First-principles data

r²SCAN predicts that Al substituting for B in RuB2 [Pmmn] (1 in 16) has an a-axis length of 2.943 Å, a length of lattice vector b of 4.695 Å, a unit-cell parameter c of 4.074 Å, an average distance from the dopant site to its 3 nearest neighbors of 2.125 Å and an atomic volume change ΔΩ/Ω0 of 4.678 %.
r²SCAN gives SrPdNiSb2 [#129] an a-axis length of 4.553 Å, a unit-cell parameter c of 10.73 Å, a crystal density of 7.411 g/cm^3, a mean distance to the closest neighbouring atom of 2.790 Å and a smallest interatomic separation of 2.575 Å.
r²SCAN predicts that O substituting for N (site 2 of 2) in Ti8Al4CN3 [P-3m1] (11.1% O) has an a-axis length of 2.997 Å, a unit-cell parameter c of 27.29 Å, an average distance from the dopant site to its 6 nearest neighbors of 2.117 Å and an atomic volume change ΔΩ/Ω0 of -0.151 %.
GGA-PBEsol predicts that LaAu3Ge [#1] has an a-axis length of 4.884 Å, a length of lattice vector b of 4.905 Å and a unit-cell parameter c of 5.321 Å.
r²SCAN predicts that Sb substituting for Ni in rutile NiF2 [P42/mnm] (1 in 8) has an a-axis length of 4.726 Å, a unit-cell parameter c of 3.186 Å, an average distance from the dopant site to its 6 nearest neighbors of 2.199 Å and an atomic volume change ΔΩ/Ω0 of 7.535 %.
r²SCAN predicts that gallium incorporated on the silicon sublattice (6-fold site) in Zr10Si7 [#162] (substitution level 1/21) has an a-axis length of 8.107 Å, a unit-cell parameter c of 5.665 Å, an average distance from the dopant site to its 6 nearest neighbors of 2.637 Å and an atomic volume change ΔΩ/Ω0 of 0.128 %.
r²SCAN gives Fe5PtPd3Ni [#99] an a-axis length of 2.688 Å, a unit-cell parameter c of 18.37 Å, a crystal density of 10.66 g/cm^3, a mean distance to the closest neighbouring atom of 2.626 Å and a smallest interatomic separation of 2.513 Å.
r²SCAN gives niobium incorporated on the germanium sublattice in copper germanium telluride (Cu2GeTe3) [#8] (substitution level 1/5) an a-axis length of 7.335 Å, a length of lattice vector b of 12.67 Å, a unit-cell parameter c of 4.283 Å, an average distance from the dopant site to its 4 nearest neighbors of 2.655 Å and an atomic volume change ΔΩ/Ω0 of 0.591 %.
r²SCAN gives iridium incorporated on the cobalt sublattice in olivine-type cobalt(III) phosphate (substitution level 1/8) (remark: not the ground state) an a-axis length of 9.593 Å, a length of lattice vector b of 5.804 Å, a unit-cell parameter c of 4.816 Å, an average distance from the dopant site to its 6 nearest neighbors of 2.022 Å and an atomic volume change ΔΩ/Ω0 of -0.607 %.
r²SCAN gives lead incorporated on the calcium sublattice (12-fold site) in Ca2AsH [#63] (substitution level 1/16) an a-axis length of 4.128 Å, a length of lattice vector b of 12.76 Å, a unit-cell parameter c of 6.455 Å, an average distance from the dopant site to its 2 nearest neighbors of 2.351 Å and an atomic volume change ΔΩ/Ω0 of 0.699 %.
r²SCAN predicts that Ca3Ag3As2Sb [#157] has an a-axis length of 7.313 Å and a unit-cell parameter c of 4.361 Å.
r²SCAN gives gallium incorporated on the tin sublattice in cubic perovskite barium tin oxide (substitution level 1/8) an a-axis length of 4.119 Å, an average distance from the dopant site to its 6 nearest neighbors of 2.038 Å and an atomic volume change ΔΩ/Ω0 of -0.878 %.
r²SCAN predicts that YNbSe4 [#15] has an a-axis length of 8.159 Å, a length of lattice vector b of 14.15 Å, a unit-cell parameter c of 6.439 Å, a crystal density of 5.531 g/cm^3, a mean distance to the closest neighbouring atom of 2.577 Å and a lattice angle β of the conventional cell of 126.5 degrees.
r²SCAN predicts that TiPt4Pd3Si8 [#6] has an a-axis length of 5.579 Å, a length of lattice vector b of 3.514 Å and a unit-cell parameter c of 12.32 Å.
r²SCAN gives MgZn4S3Te2 [#160] an a-axis length of 4.043 Å and a unit-cell parameter c of 50.41 Å.
r²SCAN gives titanium incorporated on the vanadium sublattice in Nb2VO6 [#136] (substitution level 1/4) (remark: not the ground state) an a-axis length of 4.767 Å, a unit-cell parameter c of 9.075 Å, an average distance from the dopant site to its 6 nearest neighbors of 2.040 Å and an atomic volume change ΔΩ/Ω0 of 0.143 %.
r²SCAN gives In substituting for Cu in Cu [Fm-3m] (1 in 27) an a-axis length of 3.614 Å, an average distance from the dopant site to its 12 nearest neighbors of 2.614 Å and an atomic volume change ΔΩ/Ω0 of 3.079 %.
r²SCAN gives CrGaF4 [#15] an a-axis length of 12.76 Å, a length of lattice vector b of 4.879 Å and a unit-cell parameter c of 5.385 Å.
r²SCAN gives silver incorporated on the bismuth sublattice (site 1 of 2) in rhombohedral barium bismuthate (25% Ag doping) an a-axis length of 6.068 Å, a unit-cell parameter c of 14.84 Å, an average distance from the dopant site to its 6 nearest neighbors of 2.213 Å and an atomic volume change ΔΩ/Ω0 of -4.833 %.
r²SCAN predicts that SrMg5Pd2 [#71] has an a-axis length of 4.334 Å, a length of lattice vector b of 8.156 Å, a unit-cell parameter c of 10.35 Å, a crystal density of 3.829 g/cm^3, a mean distance to the closest neighbouring atom of 2.755 Å and a smallest interatomic separation of 2.596 Å.
r²SCAN gives Sr2Pd4CuGa3 [P-4m2] an a-axis length of 4.346 Å and a unit-cell parameter c of 10.35 Å.
r²SCAN gives zinc incorporated on the iron sublattice (site 4 of 4) in Fe4Co5Ni7 [#10] (substitution level 1/8) an a-axis length of 5.010 Å, a length of lattice vector b of 4.953 Å, a unit-cell parameter c of 7.047 Å, an average distance from the dopant site to its 12 nearest neighbors of 2.507 Å and an atomic volume change ΔΩ/Ω0 of 0.200 %.
r²SCAN gives Cu2HgIn2S5 [#1] an a-axis length of 3.965 Å, a length of lattice vector b of 5.596 Å and a unit-cell parameter c of 10.54 Å.
r²SCAN predicts that Ti3Ni2Au3 [#189] has an a-axis length of 6.778 Å and a unit-cell parameter c of 3.053 Å.
HSE predicts that K4ThO4 [C2/m] has an a-axis length of 12.87 Å, a length of lattice vector b of 3.751 Å, a unit-cell parameter c of 9.177 Å, a crystal density of 3.964 g/cm^3, a mean distance to the closest neighbouring atom of 2.460 Å and a lattice angle β of the conventional cell of 121.2 degrees.
r²SCAN predicts that Ti substituting for Cu in 3R beta-CuCNS [R3m] (1 in 16) has an a-axis length of 3.792 Å, a unit-cell parameter c of 16.48 Å, an average nearest-neighbor distance at the doped site of 2.034 Å and an atomic volume change ΔΩ/Ω0 of 0.889 %.
r²SCAN gives nickel incorporated on the iridium sublattice in Sr2CaLaIr [#123] (substitution level 1/6) an a-axis length of 6.071 Å, a unit-cell parameter c of 5.492 Å, an average distance from the dopant site to its 6 nearest neighbors of 2.957 Å and an atomic volume change ΔΩ/Ω0 of -0.057 %.
r²SCAN gives Cr4Ru [I4/m] an a-axis length of 6.426 Å, a unit-cell parameter c of 2.849 Å, a crystal density of 8.724 g/cm^3, a mean distance to the closest neighbouring atom of 2.459 Å and an average distance from Ru to its 14 nearest neighbors of 2.664 Å.
r²SCAN gives Ba2Zn3In2 [#12] an a-axis length of 12.97 Å, a length of lattice vector b of 4.603 Å and a unit-cell parameter c of 7.214 Å.
r²SCAN gives RuPtGa2 [#123] an a-axis length of 4.198 Å and a unit-cell parameter c of 3.183 Å.
r²SCAN predicts that tungsten incorporated on the molybdenum sublattice (8-fold site) in Mo5Ge3C [#193] (substitution level 1/20) has an a-axis length of 7.417 Å, a unit-cell parameter c of 5.303 Å, an average distance from the dopant site to its 8 nearest neighbors of 2.631 Å and an atomic volume change ΔΩ/Ω0 of 0.049 %.
GGA-PBEsol gives MgSc2Co [#123] an a-axis length of 3.088 Å, a unit-cell parameter c of 7.973 Å, a crystal density of 3.781 g/cm^3, a mean distance to the closest neighbouring atom of 2.764 Å and a smallest interatomic separation of 2.656 Å.